Computed values

At the r2SCAN+rVV10 level, cubic Mo(110) covered by orthorhombic Ru4Si3(001) shows a work of separation (WoS) of 4.76 J/m², a shortest interatomic distance across the interface of 2.41 Å and a Φ(Ru4Si3) − Φ(Mo) of -0.0989 eV.
According to r2SCAN+rVV10, hexagonal BaAl2O4(0001) covered by cubic Cu(111) (remark: this method failed a lab check: work of separation) has a work of separation (WoS) of 1.17 J/m².